amorphous germanium-arsenic-tellurium-selenium (38 at.% Ge, 15 at.% As, 23 at.% Te and 24 at.% Se) by r²SCAN with HSE06's shift (remark: a learned potential made the glass; this method failed a lab check: Tauc gap, between like materials) => calculated Tauc gap 0.679 eV
amorphous germanium-phosphorus-tellurium-selenium (5 at.% Ge, 15 at.% P, 45 at.% Te and 35 at.% Se) by r²SCAN+rVV10 (remark: a learned potential made the glass; its conductivities tend to be high) => Cahill-Pohl minimum thermal conductivity at 300 K 0.25 W m-1 K-1, Cahill-Pohl minimum thermal conductivity at high temperature 0.25 W m-1 K-1, compressional wave velocity 2.23 km/s, transverse acoustic velocity 1.19 km/s